Task: estimate the r2SCAN+rVV10 result for the reaction SiH3* + H* → SiH4(g) (recombinative desorption) at two neighbouring top atoms (In-SiH3 and In-H) on InN(0001) with co-adsorbed H on surrounding sites (H coverage of 3/4 monolayer, surface supercell of 1.30 nm²) (remark: its electronic state is in doubt).
Answer: d(Si–H) at the TS (bond formed) 1.67 angstrom, R(In-Si) in the transition-state geometry, bond broken 2.92 angstrom, R(In-H) in the transition-state geometry, bond broken 2.00 angstrom and lower bound on ν‡ (imaginary mode, absolute value) 423 cm⁻¹

Q: What does r2SCAN+rVV10 give for the reaction SiHMe3 → SiMe3* + H* (dissociative adsorption) on bare Al(111) surface (periodic surface cell, 1.10 nm²)?
A: The R(Si-H) in the transition-state geometry, bond broken is 1.89 angstrom and the lower bound on ν‡ (imaginary mode, absolute value) is 581 cm⁻¹.